DFT results

Crystal & Symmetry & Case & Method & Theoretical bandgap [eV] \\
\hline
Ru4NiAl5 & C2/m & -3% uniaxial strain along [010] & HSE & 0.00 \\
S$_8$SnTi$_2$Zr & P3m1, #156 & - & HSE & 1.07 \\
HfFe2Sn3 & Cmmm & - & PBEsol+DMFT & 0.00 \\
SrMgAl4 & P6/mmm & - & DFT-LDA & 0.00 \\